RuAl8 in I4/mmm; r2SCAN; bare conduction-electron plasma energy Ep: 6.20 eV; minimum Drude plasma frequency over polarization directions: 5.61 eV; lowest plasmon energy ħω_pl: 17.28 eV; plasmonic quality factor −ε1/ε2 at 633 nm: 0.51; total solar absorptance of an opaque surface: 26 %; VLT (10 nm film): 14 %